Computed values

Q: What does PBEsol give for Ti3Ru5 (P-6m2)?
A: The mean atomic volume is 14.2 Å³ per atom.